formula & space group & case & functional & average nearest-neighbor distance [Å] & distance from carbon to the closest atom in its first coordination shell [Å] & longest center-to-vertex distance in the C coordination polyhedron [Å] \\
\hline
Ta4BC & I422 & strained +4.5% in shear between [001] and [100] & r2SCAN & 2.401 & 2.401 & 2.483 \\